Q: What does DFT (PBEsol) give for a Rh<sub>Nb</sub> center in D022 niobium trialuminide (I4/mmm, No. 139) (1 in 9)?
A: The substitution energy is 0.29 eV.

Task: estimate the MS1 result for N substituting for P in TaP (I41md) (1 in 18) (remark: doubtful: it includes the strain energy of another functional's geometry).
Answer: substitution energy 1.34 eV

Q: What does SOGGA11 give for Ag substituting for Pd (site 1 of 3) in Ca2Pd4ZnGe3 (P-4m2) (1 in 16) (remark: doubtful: it includes the strain energy of another functional's geometry)?
A: The substitution energy is 1.12 eV.

Q: What does DFT (PBEsol) give for a Sc<sub>Nb</sub> center in VNb<sub>2</sub>TaO<sub>8</sub> (P2/m, No. 10) (1 in 4) (remark: doubtful: the cell isn't fully relaxed)?
A: The substitution energy is -3.05 eV.

Task: estimate the DFT (PBEsol) result for Se substituting for P in In4PAs3 (Pm) (1 in 4) (remark: doubtful).
Answer: substitution energy -0.23 eV

Task: estimate the MACE-MPA-0 (machine-learned potential) result for Ag substituting for Ru in TaRuRhNi (Pmmm) (1 in 8).
Answer: substitution energy 0.99 eV

Task: estimate the hybrid DFT (HSE06) result for a Re<sub>Pt</sub> center in moncheite (platinum ditelluride) (1 in 9) (remark: doubtful: it includes the strain energy of another functional's geometry).
Answer: substitution energy 2.28 eV

Q: What does r2SCAN+rVV10 give for an In<sub>B</sub> center in CuBO<sub>2</sub> (I-42d, No. 122) (1 in 10)?
A: The substitution energy is 3.19 eV.

Task: estimate the MACE-MPA-0 (machine-learned potential) result for a Sb<sub>Mg</sub> center in Ca<sub>2</sub>MgS<sub>3</sub> (P-3m1, No. 164) (1 in 4).
Answer: substitution energy 3.32 eV

Q: What does MS-B86bl give for a La<sub>Ca</sub> center in calcium-intercalated graphite (CaC<sub>6</sub>) (1 in 8) (remark: doubtful: it includes the strain energy of another functional's geometry)?
A: The substitution energy is -0.61 eV.

Task: estimate the PET-OMat-S (machine-learned potential) result for a Ni<sub>Li</sub> center (site 1 of 2) in wurtz-kesterite Li<sub>2</sub>ZnGeSe<sub>4</sub> (1 in 8).
Answer: substitution energy 2.49 eV

Task: estimate the DFT (r2SCAN) result for a Ru<sub>Fe</sub> center in Fe<sub>4</sub>Co<sub>5</sub> (I4/mmm, No. 139) (1 in 12).
Answer: substitution energy 0.79 eV

Task: estimate the PET-OMat-S (machine-learned potential) result for a Sn<sub>V</sub> center in V<sub>2</sub>MoIr (Fm-3m, No. 225) (1 in 16).
Answer: substitution energy 1.19 eV

Task: estimate the MACE-MPA-0 (machine-learned potential) result for a Ti<sub>In</sub> center (site 1 of 2) in bixbyite diindium trioxide (Ia-3, No. 206) (1 in 16).
Answer: substitution energy -3.62 eV

Task: estimate the optB88-vdW result for Ge substituting for Al in ScIn2AlN4 (R3m) (1 in 4) (remark: doubtful: it includes the strain energy of another functional's geometry).
Answer: substitution energy 3.85 eV

Task: estimate the hybrid DFT (HSE06) result for a S<sub>Cl</sub> center (site 2 of 4) in AgCl (silver monochloride) (R3m, No. 160) (1 in 16) (remark: doubtful: it includes the strain energy of another functional's geometry).
Answer: substitution energy 2.49 eV